Simulation summary

At the DFT-HSE06 level, InTi2LaC (P4/mmm) shows a calculated band gap of 0.00 eV.

According to DFT-PBEsol, Sn2ZnY (P4/nmm) has a volume of 22.4 Å³/atom.